Q: What does DFT (r2SCAN) give for an O atom (neighbours Ga at 1.87 Å (which has 4 O), Ga at 2.03 Å (4 O), In at 2.21 Å (5 O), In at 2.28 Å (5 O); 2.63 Å from the defect) at interstitial H (charge -1; as H on metal; nearest metals Ga at 1.6 Å, In at 2.6 Å, Zn at 2.7 Å, In at 3.4 Å and Ga at 3.6 Å) in low-density a-InGaZnO4 (ρ = 4.75 g/cm³) (remark: not checked against measurements; a learned potential made the glass; usually not the lowest form at this charge; without the cell's charged background, about 0.2 eV higher per unit of positive charge; with the core hole its sign may differ)?
A: The initial-state ΔBE(O 1s) vs. the O mean in the defect-free film is 0.39 eV and the change in the atom's initial-state O 1s binding energy on introducing the defect is -0.67 eV.